* gaseous Ir(C5H6ClO2)3 (C5H6ClO2 has SMILES CC(=O)C(Cl)=C(C)[O-]), from the crystal with space group C2/c, 2 formula units per primitive cell, hypothetical packing copied from the Fe analogue: r2SCAN on an unrelaxed geometry taken from a crystal energy of the S = 1 state relative to the S = 0 state 219 kJ/mol
* gaseous Ti(C4H12AsClN2)(NMe2)Cl3 (C4H12AsClN2 has SMILES CN(C)[As](Cl)N(C)C), from the crystal with space group P21/c, 4 formula units per primitive cell: r2SCAN on an unrelaxed geometry taken from a crystal energy of the S = 1 state relative to the S = 0 state 205 kJ/mol
* gaseous Mo(C5H4tBu)2O, from the crystal with space group C2/c, 2 formula units per primitive cell: r2SCAN on an unrelaxed geometry taken from a crystal energy of the S = 1 state relative to the S = 0 state 125 kJ/mol
* gaseous Co2(C8H12O)(CO)6 (C8H12O has SMILES C#CC1(O)CCCCC1), from the crystal with space group P-1, 4 formula units per primitive cell: r2SCAN on an unrelaxed geometry taken from a crystal energy of the S = 1 state relative to the S = 0 state 165 kJ/mol, energy of the S = 2 state relative to the S = 0 state 464 kJ/mol, energy of the S = 3 state relative to the S = 0 state 813 kJ/mol, energy of the S = 4 state relative to the S = 0 state 1182 kJ/mol, energy of the S = 5 state relative to the S = 0 state 1540 kJ/mol